Measurements on In0.8Ga0.2P (alloy, F-43m) find a band gap of 1.54 eV (single crystal, 300 K, direct, absorption). Within DFT-r2SCAN, ordered In₀.₈Ga₀.₂P [R3m] is found to have a theoretical direct band gap of 0.874 eV. Al₂Mg [Cmcm] was studied in DFT-PBE, where its cell length a equals 4.192 angstrom, its b equals 12.61 angstrom, its unit-cell parameter c equals 4.164 angstrom, its crystallographic density D_x equals 2.361 g/cc, its average nearest-neighbor distance ⟨d_NN⟩ equals 2.922 angstrom and its shortest interatomic distance equals 2.909 angstrom.